When ZnCl2 (zinc chloride) in #122 is calculated with HSE06+D3, the net magnetic moment is 0.0 μB/atom.
We ran r2SCAN on Ba4SrHf5O15 in #166 and found that its net magnetic moment is 0.0 μB/atom.
When ZnInGaO4 (indium gallium zinc oxide) in #160 is calculated with r2SCANh, the net magnetic moment is 0.0 μB/atom.
We ran r2SCAN on hexagonal pentatantalum trisilicide in #193 and found that its net magnetic moment is 0.0 μB/atom.
We ran r2SCAN on B2 TiPt in #221 and found that its net magnetic moment is 0.0 μB/atom.
When Rb2As3 in Fmmm is calculated with r2SCAN+rVV10, the net magnetic moment is 0.0 μB/atom.
We ran r2SCAN+D3 on SbSiTe3 in #148 and found that its net magnetic moment is 0.0 μB/atom.
We ran r2SCANh on SrCaLaBiO6 in #4 and found that its net magnetic moment is 0.0 μB/atom.
When CuAlSiSe4 in #82 is calculated with r2SCAN+rVV10, the net magnetic moment is 0.0 μB/atom.
We ran r2SCAN on NaEuIrH6 in #216 and found that its net magnetic moment is 0.8 μB/atom.
We ran r2SCAN on ordered Hf0.75Ti0.25O2 in #2 and found that its net magnetic moment is 0.0 μB/atom.
When Bi4Zn3Ni3O16 in #14 is calculated with r2SCAN+U (remark: the magnetic order is undecided), the net magnetic moment is 0.1 μB/atom.
We ran HSEsol on CdAsP in I212121 and found that its net magnetic moment is 0.0 μB/atom.
We ran r2SCAN on Ba2Zn2Sb2O in #194 and found that its net magnetic moment is 0.0 μB/atom.
When L12 Pt3Ag in Pm-3m is calculated with r2SCAN, the net magnetic moment is 0.0 μB/atom.
When W2Mo3Si3 in #72 is calculated with r2SCAN, the net magnetic moment is 0.0 μB/atom.